First-principles data

| Compound | Case | Theory | Remark | Intensity-weighted mean harmonic frequency [cm⁻¹] |
|---|---|---|---|---|
| α-cristobalite SiO2(101) with 4.9 single silanols per nm² | band of the antisymmetric Si-C stretch of CH3 bonded to Si (mixed with the motion of the slab's own bonds; rock of CH3 bonded to Si; 2 modes per cell) at the reacting site before the step O-SiMe3* + AlMe3 → O-AlMe2* + SiMe4 (earlier: SiMe3(NMe2) binds at O-H and loses NMe2 as HNMe2), 1.6 nm² cell | rev-vdW-DF2 | such values missed their lab check in r2SCAN+rVV10; less sure, as it couples to atoms that were held | 671 |